DFT results

| Formula | System | Method | Remark | Energy of the transition state relative to the neutral passivated site alone and H2O in the gas [eV] |
|---|---|---|---|---|
| DB_Si (Ge2O back-bond configuration) near the Si0.75Ge0.25(001)/SiO2/HfO2 interface (Si0.75Ge0.25 at the in-plane lattice constant of Si) | 0.4 Å into the Si0.75Ge0.25 from interface 4, the lower (001) face of Si0.75Ge0.25 against SiO2, total charge 0, reaction: among the atoms of Si-Cl + H2O, a step that breaks Si-Cl and forms Si-O, Hf-Cl and Cl-H | HSE06 | one path at one site in one model; a more direct path may be much lower; not checked against measurements | 0.80 |